Compound  Symmetry  Case  measured  Theory  Remark  Result
tetragonal LaAcCrS$_{4}$  I4mm, tetragonal  double counting: following, kelvin: 600  -  PBEsol+DMFT at 600 K, paramagnetic  -  band gap of the paramagnetic state from DMFT 0.0 eV; largest long-lived local moment of the paramagnet along a single axis from dynamical mean-field theory 3.7 μB; largest DMFT instantaneous on-site magnetic moment (z component) 3.85 μB
tetragonal MnFeIr$_{4}$  P4/mmm, tetragonal  double counting: fixed, kelvin: 600  -  PBEsol+DMFT at 600 K with a fixed double counting, paramagnetic  -  band gap of the paramagnetic state from DMFT 0.0 eV; largest long-lived local moment of the paramagnet along a single axis from dynamical mean-field theory 2.8 μB; largest DMFT instantaneous on-site magnetic moment (z component) 3.17 μB
rhombohedral Mn$_{2}$O$_{3}$  R-3, rhombohedral  double counting: following, kelvin: 600  Mn2O3 (ζ, perovskite, P-1): band gap 0.45 eV (direct)  PBEsol+DMFT at 600 K, paramagnetic  probably too wide  band gap of the paramagnetic state from DMFT 2.5 eV
tetragonal NbFeRh$_{2}$  P4/mmm, tetragonal  double counting: fixed, kelvin: 600  -  PBEsol+DMFT at 600 K with a fixed double counting, paramagnetic  -  band gap of the paramagnetic state from DMFT 0.0 eV; largest long-lived local moment of the paramagnet along a single axis from dynamical mean-field theory 2.7 μB; largest DMFT instantaneous on-site magnetic moment (z component) 2.89 μB